DFT results

## zincite (zinc monoxide), defect pair of a Cl-for-O substitution and a Zn vacancy
r2SCAN results
energy of the lowest-lying structure found with net charge -1 and pair distance 3.23 Å, referenced to the closest pair: 1.13 eV
energy of the lowest-lying structure found with net charge -1 and pair distance 3.79 Å, referenced to the closest pair: 1.15 eV
energy of the lowest-lying structure found with net charge -1 and pair distance 4.57 Å, referenced to the closest pair: 1.14 eV